Simulation summary

compound & symmetry & theory & Hill shear modulus [GPa] & modulus of elasticity (Hill average) [GPa] & elastic stiffness constant C$_{11}$ [GPa] & elastic stiffness constant C$_{12}$ [GPa] & elastic stiffness constant C$_{13}$ [GPa] & elastic stiffness constant C$_{33}$ [GPa] \\
\hline
trigonal Ti$_{4}$CAs$_{2}$N & P-3m1 & PET-OMAD-S (machine-learned potential) & 94.78 & 240.9 & 260.1 & 113.4 & 140.3 & 274.0 \\